First-principles data

Compound	Symmetry	System	Theory	Remark	Result
α-quartz germanium(IV) oxide	No. 152	Ti(Ge) center, charge +1, spin 1/2, about C1 symmetry, nucleus: Ge with 4 O at 1.73 to 1.76 Å, 4.36 Å from the atom with the most spin	PBEsol on HSE06 geometries	a lower, rearranged state exists	⁷³Ge quadrupolar coupling constant -13.6 MHz; atomic spin population (Voronoi partitioning) -0.001 electrons
C-type yttrium sesquioxide	-	Ge(Y)–N(O), charge -1, spin 1/2, on the Y site with 6 O at a mean 2.28 Å, about C1 symmetry, nucleus: Ge with 1 N at 1.82 Å and 2 O at 1.91 to 1.95 Å, part of the defect and with the most spin	HSE06 hybrid DFT	this charge is never the stable one	⁷³Ge quadrupolar coupling constant 65.2 MHz; ηQ 0.25; atomic spin population (Voronoi partitioning) 0.468 electrons; integrated s spin density inside the atomic PAW sphere 0.194 electrons; p-projected spin magnetization within the atom's PAW sphere 0.155 electrons; d-projected spin magnetization within the atom's PAW sphere 0.007 electrons